Formula, Space group, System, Theory, ¹H principal hyperfine coupling constant (smallest in magnitude) [MHz], Intermediate-magnitude principal value of the ¹H hyperfine tensor [MHz], ¹H A-tensor principal component of greatest magnitude [MHz]
ordered Hf₀.₅Zr₀.₅O₂, Pc, "H–Ti complex (Hᵢ–Ti_Hf), polar orthorhombic phase, Hf and Zr in alternate (001) planes, charge 0, spin 1/2, about C1 symmetry, nucleus: H with 1 O at 0.97 Å, 1 Ti at 2.30 Å and 1 Zr at 2.44 Å, part of the defect, 2.3 Å from the atom with the most spin", HSE06, -1.96, -2.71, 18.1